formula	space group	system	functional	remark	result
Ba3SrIrO6	R-3c	-	r2SCAN meta-GGA	-	theoretical band gap with spin-orbit coupling 0.33 eV
Ba3ScTe5	P6_3/mcm, no. 193	conduction electrons	HSE06 with spin–orbit coupling	-	Seebeck coefficient at 300 K (doping 1e+18 per cm³) 1 μV/K; Seebeck coefficient at 300 K (doping 1e+19 per cm³) 1 μV/K; Seebeck coefficient at 300 K (doping 1e+20 per cm³) 1 μV/K; Seebeck coefficient at 300 K (doping 1e+21 per cm³) 5 μV/K
Zr2Co21B6	Fm-3m	-	r2SCAN meta-GGA	-	lowest plasmon 20.72 eV
amorphous ZnSnO3	-	Mn on Sn's site, mean over sites	r2SCAN meta-GGA	the same calculation in HSE06 failed its lab check; a learned potential made the glass	transition level above valence band (0/-1) 1.12 eV; transition level above valence band (-1/-2) 2.46 eV
CaBi2O4	C2/m, no. 12	Bi self-interstitial (Bi_{i})	r2SCAN with HSE06 band edges	further charges may be stable	transition level below conduction band (+3/-1) 0.35 eV; transition level below conduction band (-2/-3) 0.13 eV
ordered Hg0.5Cd0.5O	R-3m, no. 166	Hg self-interstitial (Hg_{i})	r2SCAN with HSE06 band edges	further charges may be stable	emission peak if radiative (hole capture at charge 0) 0.99 eV
cubic Sr2NiIrO6	-	193Ir Mössbauer resonance	r2SCAN meta-GGA	-	quadrupole splitting (Ir) 0.18 mm/s; field gradient Vzz (Ir) 1.19 ×10²¹ V/m²; field gradient's asymmetry (Ir) 0.00
CrRh2Pt	I-4m2, no. 119	-	r2SCAN meta-GGA	-	field gradient Vzz (Pt) 3.30 ×10²¹ V/m²; field gradient's asymmetry (Pt) 0.00
LaIrIn2Bi	P4/mmm	-	r2SCAN+rVV10	-	quadrupole coupling size (Ir) 1201 MHz; highest NQR line (Ir) 601 MHz
Mg2IrPt9	P4/mmm, no. 123	193Ir Mössbauer resonance	r2SCAN meta-GGA	-	quadrupole splitting (Ir) -0.09 mm/s
AuAlTe2	P4_2/m, no. 84	-	r2SCAN+rVV10	-	field gradient Vzz (Au) -47.9 ×10²¹ V/m²; field gradient's asymmetry (Au) 0.15; quadrupole coupling size (Au) 634 MHz; highest NQR line (Au) 318 MHz
La4Ir2F	Fd-3m, no. 227	-	r2SCAN meta-GGA	-	quadrupole coupling size (Ir) 18.3 MHz; highest NQR line (Ir) 9.16 MHz